First-principles data

At the DD-RSH-CAM level, a substitutional Se atom (Se(C)) in diamond (C) shows a shortest Se–C bond length, q = +2 of 1.77 Å, an off-centre displacement of the Se atom at charge +2 of 0.01 Å, a shortest Se–C bond length, q = +1 of 1.78 Å, an off-centre displacement of the Se atom at charge +1 of 0.12 Å, a shortest Se–C bond length, q = 0 of 1.81 Å and an off-centre displacement of the Se atom at charge 0 of 0.22 Å.